formula, case, functional, remark, result
organosilicate glass (SiCOH) with CH3/Si = 1/3 (Si30C10O55H30 model), "one CO molecule, at one cell's bottleneck, centred 0.71 Å from the nearest atom of the undisturbed glass, closest contact C to H 2.41 Å, at the transition state", r2SCAN+rVV10, the glass is a bond-switching model; the gas only turns or shifts at the saddle; a lower path may be missing, highest harmonic normal-mode frequency of the gas species with the glass network fixed 2180 cm⁻¹; 2nd highest harmonic frequency of the guest (host atoms fixed) 220 cm⁻¹; rigid-host harmonic frequency ω of guest mode 3 (in descending order of frequency) 130 cm⁻¹; 4th highest harmonic vibrational wavenumber of the guest in the rigid glass 110 cm⁻¹; 5th highest harmonic vibrational wavenumber of the guest in the rigid glass 90 cm⁻¹
carbon-bridged OSG (SiCOH) with bridging CH2:O = 1:3 (model Si32C16O48H32), "one NO molecule, at one cell's lowest site, centred 2.59 Å from the nearest atom of the undisturbed glass, closest contact O to H 2.57 Å, at rest", r2SCAN+rVV10, the glass is a bond-switching model; the search can miss sites where the gas takes an electron or reacts; a lower site may be missing, highest harmonic normal-mode frequency of the gas species with the glass network fixed 1980 cm⁻¹; 2nd highest harmonic frequency of the guest (host atoms fixed) 100 cm⁻¹; rigid-host harmonic frequency ω of guest mode 3 (in descending order of frequency) 100 cm⁻¹; 4th highest harmonic vibrational wavenumber of the guest in the rigid glass 90 cm⁻¹; 5th highest harmonic vibrational wavenumber of the guest in the rigid glass 50 cm⁻¹; 6th highest harmonic vibrational wavenumber of the guest in the rigid glass 40 cm⁻¹
"SiN:H (amorphous, H content 20 at.%, model Si44N62H26)", "one CH4 molecule, at one cell's bottleneck, in a ring of 6 Si and 6 N atoms, centred 1.58 Å from the nearest atom of the undisturbed glass, closest contact H to H 1.75 Å, at the transition state", r2SCAN+rVV10, the glass is a bond-switching model, highest harmonic normal-mode frequency of the gas species with the glass network fixed 3430 cm⁻¹; 2nd highest harmonic frequency of the guest (host atoms fixed) 3310 cm⁻¹; rigid-host harmonic frequency ω of guest mode 3 (in descending order of frequency) 3070 cm⁻¹; 4th highest harmonic vibrational wavenumber of the guest in the rigid glass 2800 cm⁻¹; 5th highest harmonic vibrational wavenumber of the guest in the rigid glass 1550 cm⁻¹; 6th highest harmonic vibrational wavenumber of the guest in the rigid glass 1510 cm⁻¹
amorphous SiBCN network in which 8% of the atoms are hydrogen (simulation cell Si28B24N54C8H10), "one Ar atom, at one cell's lowest site, centred 3.02 Å from the nearest atom of the undisturbed glass, closest contact Ar to H 3.02 Å, at rest", r2SCAN+rVV10, the glass is a bond-switching model, highest harmonic normal-mode frequency of the gas species with the glass network fixed 40 cm⁻¹; 2nd highest harmonic frequency of the guest (host atoms fixed) 30 cm⁻¹
Nb2O5 in the amorphous state, "one Ne atom, at one cell's bottleneck, in a ring of 5 Nb and 5 O atoms, centred 2.02 Å from the nearest atom of the undisturbed glass, closest contact Ne to O 2.32 Å, at the transition state", r2SCAN+rVV10, "a learned potential made the glass; the top is approximate, as no saddle converged", highest harmonic normal-mode frequency of the gas species with the glass network fixed 320 cm⁻¹; 2nd highest harmonic frequency of the guest (host atoms fixed) 300 cm⁻¹
HfO2 in the amorphous state, "one He atom, at one cell's lowest site, centred 2.13 Å from the nearest atom of the undisturbed glass, closest contact He to O 2.24 Å, at rest", r2SCAN+rVV10, a learned potential made the glass, highest harmonic normal-mode frequency of the gas species with the glass network fixed 570 cm⁻¹; 2nd highest harmonic frequency of the guest (host atoms fixed) 390 cm⁻¹; rigid-host harmonic frequency ω of guest mode 3 (in descending order of frequency) 270 cm⁻¹
Ga2O3 in the amorphous state, "one H2 molecule, at one cell's bottleneck, in a ring of 5 Ga and 5 O atoms, centred 1.68 Å from the nearest atom of the undisturbed glass, closest contact H to O 1.93 Å, at the transition state", r2SCAN+rVV10, "a learned potential made the glass; bonds of the glass change; for the intact gas, which may also react with the glass", highest harmonic normal-mode frequency of the gas species with the glass network fixed 4360 cm⁻¹; 2nd highest harmonic frequency of the guest (host atoms fixed) 1070 cm⁻¹; rigid-host harmonic frequency ω of guest mode 3 (in descending order of frequency) 670 cm⁻¹; 4th highest harmonic vibrational wavenumber of the guest in the rigid glass 590 cm⁻¹; 5th highest harmonic vibrational wavenumber of the guest in the rigid glass 500 cm⁻¹
amorphous silicon oxycarbide with 9% C and no H (modelled as Si42C10O64), "one N2 molecule, at one cell's lowest site, centred 3.24 Å from the nearest atom of the undisturbed glass, closest contact N to O 3.20 Å, at rest", r2SCAN+rVV10, "the glass is a bond-switching model; for the intact gas, which may also react with the glass", highest harmonic normal-mode frequency of the gas species with the glass network fixed 2490 cm⁻¹; 2nd highest harmonic frequency of the guest (host atoms fixed) 90 cm⁻¹; rigid-host harmonic frequency ω of guest mode 3 (in descending order of frequency) 60 cm⁻¹; 4th highest harmonic vibrational wavenumber of the guest in the rigid glass 60 cm⁻¹; 5th highest harmonic vibrational wavenumber of the guest in the rigid glass 50 cm⁻¹
organosilicate glass (SiCOH) with one methyl group to each Si (modelled as Si22C22O33H66), "one CO2 molecule, at one cell's bottleneck, centred 1.25 Å from the nearest atom of the undisturbed glass, closest contact O to H 2.51 Å, at the transition state", r2SCAN+rVV10, "the glass is a bond-switching model; the gas only turns or shifts at the saddle; one of the path's saddles is unconfirmed, so the barrier may be too low", highest harmonic normal-mode frequency of the gas species with the glass network fixed 2410 cm⁻¹; 2nd highest harmonic frequency of the guest (host atoms fixed) 1360 cm⁻¹; rigid-host harmonic frequency ω of guest mode 3 (in descending order of frequency) 640 cm⁻¹; 4th highest harmonic vibrational wavenumber of the guest in the rigid glass 620 cm⁻¹; 5th highest harmonic vibrational wavenumber of the guest in the rigid glass 110 cm⁻¹; 6th highest harmonic vibrational wavenumber of the guest in the rigid glass 100 cm⁻¹
organosilicate glass (SiCOH) with two methyl groups to three Si (modelled as Si27C18O45H54), "one NH3 molecule, at one cell's lowest site, centred 2.44 Å from the nearest atom of the undisturbed glass, closest contact H to H 2.39 Å, at rest", r2SCAN+rVV10, the glass is a bond-switching model, highest harmonic normal-mode frequency of the gas species with the glass network fixed 3560 cm⁻¹; 2nd highest harmonic frequency of the guest (host atoms fixed) 3550 cm⁻¹; rigid-host harmonic frequency ω of guest mode 3 (in descending order of frequency) 3440 cm⁻¹; 4th highest harmonic vibrational wavenumber of the guest in the rigid glass 1650 cm⁻¹; 5th highest harmonic vibrational wavenumber of the guest in the rigid glass 1640 cm⁻¹; 6th highest harmonic vibrational wavenumber of the guest in the rigid glass 1050 cm⁻¹
bond-switching model of amorphous SiO2 at normal density, "one triplet O2 molecule, at one cell's lowest site, centred 2.81 Å from the nearest atom of the undisturbed glass, closest contact O to O 2.87 Å, at rest", r2SCAN+rVV10, the glass is a bond-switching model; the search can miss sites where the gas takes an electron or reacts; a structure isn't fully relaxed, highest harmonic normal-mode frequency of the gas species with the glass network fixed 1640 cm⁻¹; 2nd highest harmonic frequency of the guest (host atoms fixed) 140 cm⁻¹; rigid-host harmonic frequency ω of guest mode 3 (in descending order of frequency) 110 cm⁻¹; 4th highest harmonic vibrational wavenumber of the guest in the rigid glass 100 cm⁻¹; 5th highest harmonic vibrational wavenumber of the guest in the rigid glass 70 cm⁻¹; 6th highest harmonic vibrational wavenumber of the guest in the rigid glass 50 cm⁻¹
amorphous SiO2 with one OH group to six Si (modelled as Si36O75H6), "one CH4 molecule, at one cell's bottleneck, in a ring of 7 Si and 7 O atoms, centred 2.1 Å from the nearest atom of the undisturbed glass, closest contact H to O 2.04 Å, at the transition state", r2SCAN+rVV10, the glass is a bond-switching model; counted from a lower form of the glass; a lower path may be missing, highest harmonic normal-mode frequency of the gas species with the glass network fixed 3400 cm⁻¹; 2nd highest harmonic frequency of the guest (host atoms fixed) 3200 cm⁻¹; rigid-host harmonic frequency ω of guest mode 3 (in descending order of frequency) 3180 cm⁻¹; 4th highest harmonic vibrational wavenumber of the guest in the rigid glass 3070 cm⁻¹; 5th highest harmonic vibrational wavenumber of the guest in the rigid glass 1580 cm⁻¹; 6th highest harmonic vibrational wavenumber of the guest in the rigid glass 1570 cm⁻¹
Al3O3N in the amorphous state, "one Ar atom, at one cell's bottleneck, in a ring of 5 Al, 1 N and 4 O atoms, centred 1.76 Å from the nearest atom of the undisturbed glass, closest contact Ar to O 2.42 Å, at the transition state", r2SCAN+rVV10, a learned potential made the glass; bonds of the glass change, highest harmonic normal-mode frequency of the gas species with the glass network fixed 350 cm⁻¹; 2nd highest harmonic frequency of the guest (host atoms fixed) 300 cm⁻¹
non-crystalline SiCN hydrogenated to 21 at.% H (cell formula Si46N32C26H28), "one CH4 molecule, at one cell's bottleneck, in a ring of 7 Si, 2 C and 5 N atoms, centred 0.42 Å from the nearest atom of the undisturbed glass, closest contact H to Si 1.86 Å, at the transition state", r2SCAN+rVV10, "the glass is a bond-switching model; bonds of the glass change; for the intact gas, which may also react with the glass", highest harmonic normal-mode frequency of the gas species with the glass network fixed 3420 cm⁻¹; 2nd highest harmonic frequency of the guest (host atoms fixed) 3210 cm⁻¹; rigid-host harmonic frequency ω of guest mode 3 (in descending order of frequency) 3140 cm⁻¹; 4th highest harmonic vibrational wavenumber of the guest in the rigid glass 3030 cm⁻¹; 5th highest harmonic vibrational wavenumber of the guest in the rigid glass 1650 cm⁻¹; 6th highest harmonic vibrational wavenumber of the guest in the rigid glass 1510 cm⁻¹
Si32P4O74 model of phosphosilicate glass with one phosphorus atom per eight silicon atoms, "one N2 molecule, at one cell's lowest site, centred 3.13 Å from the nearest atom of the undisturbed glass, closest contact N to O 3.08 Å, at rest", r2SCAN+rVV10, the glass is a bond-switching model, highest harmonic normal-mode frequency of the gas species with the glass network fixed 2490 cm⁻¹; 2nd highest harmonic frequency of the guest (host atoms fixed) 110 cm⁻¹; rigid-host harmonic frequency ω of guest mode 3 (in descending order of frequency) 100 cm⁻¹; 4th highest harmonic vibrational wavenumber of the guest in the rigid glass 100 cm⁻¹; 5th highest harmonic vibrational wavenumber of the guest in the rigid glass 80 cm⁻¹; 6th highest harmonic vibrational wavenumber of the guest in the rigid glass 40 cm⁻¹
a-SiO_x with x = 1.75 (simulation cell: Si40O70), "one H2 molecule, at one cell's bottleneck, in a ring of 8 Si and 7 O atoms, centred 2.19 Å from the nearest atom of the undisturbed glass, closest contact H to O 2.22 Å, at the transition state", r2SCAN+rVV10, the glass is a bond-switching model, highest harmonic normal-mode frequency of the gas species with the glass network fixed 4490 cm⁻¹; 2nd highest harmonic frequency of the guest (host atoms fixed) 640 cm⁻¹; rigid-host harmonic frequency ω of guest mode 3 (in descending order of frequency) 570 cm⁻¹; 4th highest harmonic vibrational wavenumber of the guest in the rigid glass 340 cm⁻¹; 5th highest harmonic vibrational wavenumber of the guest in the rigid glass 190 cm⁻¹
hydrogenated amorphous silicon carbide (SiC:H) with 42% H (modelled as Si40C44H60), "one CH4 molecule, at one cell's bottleneck, centred 1.1 Å from the nearest atom of the undisturbed glass, closest contact H to H 1.73 Å, at the transition state", r2SCAN+rVV10, the glass is a bond-switching model, highest harmonic normal-mode frequency of the gas species with the glass network fixed 3300 cm⁻¹; 2nd highest harmonic frequency of the guest (host atoms fixed) 3180 cm⁻¹; rigid-host harmonic frequency ω of guest mode 3 (in descending order of frequency) 3140 cm⁻¹; 4th highest harmonic vibrational wavenumber of the guest in the rigid glass 3030 cm⁻¹; 5th highest harmonic vibrational wavenumber of the guest in the rigid glass 1570 cm⁻¹; 6th highest harmonic vibrational wavenumber of the guest in the rigid glass 1550 cm⁻¹
hydrogenated amorphous Si network (H12Si108) in which 10% of the atoms are H, "one H2O molecule, at one cell's lowest site, centred 2.66 Å from the nearest atom of the undisturbed glass, closest contact H to H 1.77 Å, at rest", r2SCAN+rVV10, "a learned potential made the glass; bonds of the glass change; for the intact gas, which may also react with the glass", 7th highest harmonic vibrational wavenumber of the guest in the rigid glass 290 cm⁻¹; 8th highest harmonic vibrational wavenumber of the guest in the rigid glass 170 cm⁻¹; 9th highest harmonic vibrational wavenumber of the guest in the rigid glass 160 cm⁻¹
amorphous hydrogenated carbon (a-C:H) containing 36 at.% hydrogen (C96H54 model), "one H2 molecule, at one cell's bottleneck, centred 1.69 Å from the nearest atom of the undisturbed glass, closest contact H to H 1.77 Å, at the transition state", r2SCAN+rVV10, the glass is a bond-switching model, highest harmonic normal-mode frequency of the gas species with the glass network fixed 4420 cm⁻¹; 2nd highest harmonic frequency of the guest (host atoms fixed) 790 cm⁻¹; rigid-host harmonic frequency ω of guest mode 3 (in descending order of frequency) 610 cm⁻¹; 4th highest harmonic vibrational wavenumber of the guest in the rigid glass 460 cm⁻¹; 5th highest harmonic vibrational wavenumber of the guest in the rigid glass 390 cm⁻¹
Si4O5N2 in the amorphous state, "one NO molecule, at one cell's lowest site, centred 2.6 Å from the nearest atom of the undisturbed glass, closest contact N to O 2.75 Å, at rest", r2SCAN+rVV10, a learned potential made the glass; the search can miss sites where the gas takes an electron or reacts, highest harmonic normal-mode frequency of the gas species with the glass network fixed 1990 cm⁻¹; 2nd highest harmonic frequency of the guest (host atoms fixed) 240 cm⁻¹; rigid-host harmonic frequency ω of guest mode 3 (in descending order of frequency) 190 cm⁻¹; 4th highest harmonic vibrational wavenumber of the guest in the rigid glass 170 cm⁻¹; 5th highest harmonic vibrational wavenumber of the guest in the rigid glass 90 cm⁻¹; 6th highest harmonic vibrational wavenumber of the guest in the rigid glass 70 cm⁻¹
ZrO2 in the amorphous state, "one Kr atom, at one cell's bottleneck, in a ring of 5 Zr and 5 O atoms, centred 1.78 Å from the nearest atom of the undisturbed glass, closest contact Kr to O 2.50 Å, at the transition state", r2SCAN+rVV10, a learned potential made the glass; bonds of the glass change; a lower path may be missing, highest harmonic normal-mode frequency of the gas species with the glass network fixed 230 cm⁻¹; 2nd highest harmonic frequency of the guest (host atoms fixed) 170 cm⁻¹
AlN in the amorphous state, "one He atom, at one cell's bottleneck, in a ring of 4 Al and 4 N atoms, centred 1.69 Å from the nearest atom of the undisturbed glass, closest contact He to Al 1.82 Å, at the transition state", r2SCAN+rVV10, a learned potential made the glass, highest harmonic normal-mode frequency of the gas species with the glass network fixed 910 cm⁻¹; 2nd highest harmonic frequency of the guest (host atoms fixed) 590 cm⁻¹
amorphous Si2N2O, "one triplet O2 molecule, at one cell's bottleneck, centred 1.92 Å from the nearest atom of the undisturbed glass, closest contact O to Si 1.99 Å, at the transition state", r2SCAN+rVV10, "a learned potential made the glass; the search can miss sites where the gas takes an electron or reacts; for the intact gas, which may also react with the glass; the gas reacts beyond the saddle; the gas is partly an ion, which semilocal DFT favours; some of the gas's spin passes to the glass", highest harmonic normal-mode frequency of the gas species with the glass network fixed 1160 cm⁻¹; 2nd highest harmonic frequency of the guest (host atoms fixed) 490 cm⁻¹; rigid-host harmonic frequency ω of guest mode 3 (in descending order of frequency) 370 cm⁻¹; 4th highest harmonic vibrational wavenumber of the guest in the rigid glass 260 cm⁻¹; 5th highest harmonic vibrational wavenumber of the guest in the rigid glass 190 cm⁻¹
InGaZnO4 in the amorphous state, "one H2 molecule, at one cell's bottleneck, in a ring of 3 Ga, 1 In and 4 O atoms, centred 1.88 Å from the nearest atom of the undisturbed glass, closest contact H to O 1.95 Å, at the transition state", r2SCAN+rVV10, "a learned potential made the glass; for the intact gas, which may also react with the glass", highest harmonic normal-mode frequency of the gas species with the glass network fixed 4190 cm⁻¹; 2nd highest harmonic frequency of the guest (host atoms fixed) 980 cm⁻¹; rigid-host harmonic frequency ω of guest mode 3 (in descending order of frequency) 960 cm⁻¹; 4th highest harmonic vibrational wavenumber of the guest in the rigid glass 610 cm⁻¹; 5th highest harmonic vibrational wavenumber of the guest in the rigid glass 540 cm⁻¹